Calculated properties

Within HSE06, interstitial oxygen paired with aluminum-site yttrium in alpha-aluminium oxide (R-3c) (charge -1, spin 1/2, about C1 symmetry, nucleus: O with 2 Al at 1.85 Å, 1 O at 1.86 Å and 1 Y at 2.18 Å, part of the defect, 1.86 Å from the atom with the most spin) (remark: this charge is never the stable one) is found to have an a_iso(¹⁷O) of -105 MHz, an axial component of the ¹⁷O hyperfine tensor, (A∥ − A_iso)/2 of -75.6 MHz, a ¹⁷O quadrupole coupling constant of -5.60 MHz, a η of 0.64, a site spin magnetisation (Voronoi-cell integration) of 0.429 electrons and a PAW-sphere s spin population of the atom of 0.015 electrons. Within HSE06, hafnium-site rhodium in monoclinic hafnium dioxide (each chemical potential set to the energy per atom of the pure element) (remark: an unsure finite-size correction; a hybrid suits this metal reservoir poorly; not checked against measurements) is found to have a ΔE_f(q = -5) with the Fermi energy at the VBM of 31.46 eV. The reaction Na-O + H2 → Na-H + H-O of one molecule with one Na-O bond in Na2Si2O5 glass (avg. over 2 typical bond sites) was studied in r²SCAN on r²SCAN+rVV10 geometries (remark: barely checked against measurements; a learned potential made the glass; probably about 0.2 eV too low, to judge by coupled cluster on molecules; the search is unsure in glasses with a metal; many such bonds gave no path; at some sites the attacked bond doesn't fully break; at some sites it includes a lasting rearrangement of the glass), where its TS energy (relative to the isolated molecule and bare glass) equals 1.80 eV. Within PBEsol on HSE06 geometries, nitrogen-site carbon paired with aluminum-site boron in aluminium nitride (AlN) (charge 0, spin 1/2, about C1 symmetry, nucleus: Al with 3 N at 1.87 to 1.90 Å and 1 C at 2.00 Å, 2.0 Å from the atom with the most spin) is found to have a ²⁷Al quadrupolar coupling constant of 4.19 MHz and a site spin magnetisation (Voronoi-cell integration) of 0.012 electrons. A surface O atom (bonded to 3 Cu, and to Si of the adsorbate; 0.3 Å above the adsorbate-free surface's top heavy atom) beside reacted Si2Cl6 (split into Cl4Si2 (on Cu and O) and 2 × Cl (on Cu)) on clean Cu2O(111) slab (at a coverage of 0.81/nm²) was studied in r²SCAN+rVV10 (remark: another termination may be more stable; the surface is metastable, as it has a lower form; other products may be lower), where its minimum O–Cu bond length equals 1.96 Å, its longest O–Cu bond length equals 2.11 Å and its O–Si bond length to the adsorbate equals 1.61 Å. Within BEEF-vdW on rev-vdW-DF2 geometries, an ordered monolayer of the thiol C12H10S (R-SH → RS* + H*, R = biphenyl-4-yl, H* on a surface anion) on clean rutile TiO2(110) slab (coverage 5.23 molecules nm⁻², 2 per surface cell) (remark: this kind of calculation missed its lab check; sensitive to the slab's thickness; such changes were mostly too negative; not every molecule is bonded to the surface; protons moved, so the layer isn't quite the equation's product; may be far off, as the layer closes the slab's gap) is found to have a ΔΦ (vacuum level shift, no band bending) of -0.79 eV. Within G0W0@ωB97X-D3(BJ)//ωB97X-D3(BJ), gaseous WO2Cl (name: chlorodioxotungsten) (remark: not checked against measurements) is found to have an IE of occupied level 7, numbered from the top with degenerate levels merged of 13.7 eV, an IE of occupied level 8, numbered from the top with degenerate levels merged of 13.8 eV, an IE of occupied level 9, numbered from the top with degenerate levels merged of 14.0 eV, an IE of occupied level 10, numbered from the top with degenerate levels merged of 14.6 eV, an IE of occupied level 11, numbered from the top with degenerate levels merged of 14.7 eV and an IE of occupied level 12, numbered from the top with degenerate levels merged of 15.2 eV. A Ga atom (bonded to 4 O at 1.82 to 1.86 Å) in amorphous multicomponent oxide with In, Ga and Zn cations in a mole ratio of 2:3:1 (quenched, defect-free, sample ID 3) was studied in HSE06 on r²SCAN geometries (remark: such values missed their lab check; a learned potential made the glass), where its ⁷¹Ga quadrupole coupling C_Q (eQV_zz/h) equals 10.5 MHz. Within LC-ωPBE-D3(BJ)/SMD//B3LYP-D4, the breaking of the Si-O bond in a cluster model of SiO2, Si(OH)3-OSi(OSiH3)3, on reaction with HF2⁻ in the aqueous phase (plus 3 explicit H2O, etchant conc. 1 M, proceeding associatively) (remark: this method missed its lab check) is found to have a Gibbs free energy barrier at 25 °C (largest rise from the reactants or any preceding minimum) of 59.3 kJ/mol and a base-10 logarithm of the per-bond Eyring rate in s⁻¹ at 25 °C and an etchant concentration of 1 mol L⁻¹ of 2.4. the first transition state in the aqueous cleavage of the Si-As bond of SiH2(OH)-AsH2 (a cluster model of arsenic-doped silicon) by water (helped by H3PO4) (3 further explicit waters, etchant at 1 mol/L, direct path with no adduct; at this point: H transfer) was studied in B3LYP-D4/C-PCM, where its d(Si–As) for the bond to the leaving group equals 2.390 Å and its magnitude of the imaginary wavenumber equals 736 cm-1. Within ωB97M-V/C-PCM//B3LYP-D4, the Ge-H bond cleavage of cluster GeH2(GeH3)-H (Ge model) by HF2⁻(aq) with NH4⁺(aq) (direct reaction with 1 M pre-associated etchant without forming an adduct, 3 extra explicit solvent waters) (remark: this method missed its lab check; ωB97M-V's barriers for Ge and SiGe are far above those from measured etch rates) is found to have a Gibbs free energy barrier at 25 °C (largest rise from the reactants or any preceding minimum) of 135.2 kJ/mol and a log10 k (Eyring, per bond, k in s⁻¹, 25 °C, 1 M preassociated etchant) of -10.9. [Ca(C2HO4)(H2O)6]+ in water (dodecahedral, singlet, ligand bound by 2 carboxyl O, protonated at carboxyl O; ligand, in any protonation state: oxalate) was studied in B3LYP-D4/C-PCM with no outer waters, where its highest ν_harm equals 3851 cm-1. Within PBEsol ΔSCF on r²SCAN+rVV10 geometries, an S atom (in a molecule with no bond to the surface; bonded to 3 O and C) of intact adsorbed MeSO3H on α-cristobalite SiO2 (101) with a trimethylsiloxy grafting density of 2.4 nm⁻² and a surface OH density of 2.4 nm⁻² (at a coverage of 0.61/nm²) (remark: not checked against measurements; one of several forms of this termination) is found to have a S 2p3/2 core-level shift relative to S bonded to 3 O and C in gas-phase MeSO3H of -1.21 eV. Within harmonic transition-state theory on optB88-vdW//rev-vdW-DF2, loss of the cyclo-CCHCHCHCH ligand from Rh(cyclo-CCHCHCHCH)(C2H4)2* to the Rh(100) surface, leaving Rh(C2H4)2* (remark: the same calculation in rev-vdW-DF2 missed its lab check on barriers; an adsorbate's ring lies on the surface, and has nearly left its metal; the saddle has no imaginary mode on a rigid slab) is found to have a log10(k_1/s⁻¹), forward step, T = 200 °C of 7.3, a log10(k_1/s⁻¹), forward step, T = 300 °C of 8.3 and a log10(k_1/s⁻¹), forward step, T = 400 °C of 9.0. ruthenium at the Σ9 (114)[1-10] symmetric tilt grain boundary in bcc tungsten (solute on the W site 1.3 Å away from the interface plane, boundary area of 0.85 nm² per solute atom) was studied in r²SCAN (remark: this method missed its lab check), where its segregation energy relative to a substitutional site in bulk W (negative = favorable segregation) equals -1.13 eV. Within HSE06-D3(BJ) on r²SCAN+rVV10 geometries, one F atom on free-standing graphene with a divacancy whose 4 rim atoms are replaced by N (remark: r2SCAN+rVV10 missed the one such barrier measured; partly strain, at r2SCAN+rVV10's lattice constant) is found to have a transition-state energy E_TS for penetration (isolated-atom reference) of 0.59 eV, an E_TS for penetration relative to ½ F2 of 1.34 eV and an energy relative to an adatom on the pristine sheet, at the transition state for passing through of 1.83 eV. Within r²SCAN on HSE06 geometries, arsenic-site silicon paired with arsenic-site oxygen in gallium(III) arsenide (GaAs) (charge -1, spin 1/2, about C1 symmetry, nucleus: O with 3 Ga at 1.98 to 2.04 Å, part of the defect, 3.05 Å from the atom with the most spin) (remark: this charge is never the stable one) is found to have a ¹⁷O quadrupole coupling constant of 6.78 MHz and a site spin magnetisation (Voronoi-cell integration) of 0.083 electrons. Ru (Fm-3m) (in tension along [210], other stresses relaxed) was studied in r²SCAN, where its transverse strain ε_[001] under an applied tensile strain of 1% equals -0.4 %, its transverse strain ε_[001] under an applied tensile strain of 2.5% equals -1.0 % and its transverse strain ε_[001] under an applied tensile strain of 5% equals -1.9 %. Within transition-state theory on r²SCAN+rVV10, the reaction WF5* → WF4* + F* (further dissociation; following WF6 → WF5* + F*; the grafted W is bonded to three N of the surface) on bare β-Si3N4(0001) (1.50 nm² cell) (remark: not checked against measurements; the starting surface has a lower form) is found to have a log10 of the rate constant in s⁻¹ at 100 °C of 2.3, a log10 of the rate constant in s⁻¹ at 200 °C of 4.5, a log10 of the rate constant in s⁻¹ at 300 °C of 6.0 and a log10 of the rate constant in s⁻¹ at 400 °C of 7.0. the reactant adduct in the vapor-phase ligand-exchange step Al(CH3)2Cl + SiH2I2 → Al(CH3)ClI + SiH2ICH3 (spin-zero state) was studied in ωB97X-D3(BJ), where its Al–C distance (bond broken in the reaction) equals 1.95 Å, its Al-C Mayer bond order (bond broken by the reaction) equals 1.10, its Si–I distance (bond broken in the reaction) equals 2.45 Å, its Si-I Mayer bond order (bond broken by the reaction) equals 1.03, its r_Al–I (bond formed during the reaction) equals 2.85 Å and its Mayer bond order of the Al–I bond formed in the reaction equals 0.33. Al adatom on monolayer MoS2, biaxial tensile strain ε = 3%, single-adatom limit was studied in r²SCAN+rVV10 (remark: may depend on the cell and k-mesh), where its closest S separation at the diffusion saddle point (lowest-barrier hop) equals 2.53 Å, its height h at the TS of the most favorable hop, above the top atom of the clean surface equals 1.88 Å, its QTAIM (Bader) charge at the saddle point of the lowest-barrier hop equals 0.97 e and its Hirshfeld spin moment (absolute value) of the diffusing adatom at the top of the lowest hopping barrier equals 0.00 Bohr magnetons. Within rev-vdW-DF2, (CH3)3CNH2 adsorbed on Ir(111) precovered with 7.8 NH per nm² (1.03 nm² cell) (remark: the layer has a lower arrangement that the search missed) is found to have a q_ads (Bader) of 0.00 e, a work function shift upon adsorption of -0.38 eV and a top harmonic vibrational frequency of the adsorbed species of 3421 cm-1. Ru(chd)(CO)3 adsorbed on Ru/Si-terminated CsCl-type RuSi(110) (chd: 1,3-cyclohexadiene) was studied in rev-vdW-DF2, where its adsorption zero-point energy difference, adsorbed minus free state equals 0.01 eV, its q_ads (Bader) equals -0.35 e and its work function shift on adsorption at 1 adsorbate per 1.7 nm² equals -0.47 eV. Interstitial carbon paired with substitutional germanium in cubic diamond (carbon) (charge -1, spin 1/2, about Cs symmetry, nucleus: C with 4 C at 1.44 to 1.58 Å, 2.22 Å from the atom with the most spin, mean of 2 alike) was studied in PBEsol on HSE06 geometries, where its A_iso(¹³C) equals 67.6 MHz, its dipolar ¹³C hyperfine coupling constant T (A∥ = a_iso + 2T) equals 5.17 MHz and its site spin magnetisation (Voronoi-cell integration) equals 0.040 electrons.